DFT results

amorphous SiO2 with 4.1 OH/nm², MoO2Cl2 adsorbed on a full inhibitor layer of acetic acid (bound by AcOH + OH* → C2H3O2* + H2O; 3.4 per nm²), 1.45 nm² supercell by r2SCAN+rVV10 (remark: one patch of a glass that a learned potential made; the slab has a lower form) => minimum Mo(molecule)–O(inhibitor) distance 2.25 Å, Δz of the precursor's Mo from the undisturbed layer's top heavy atom, positive above it -0.2 Å, q_Bader of the adsorbed molecule -0.09 e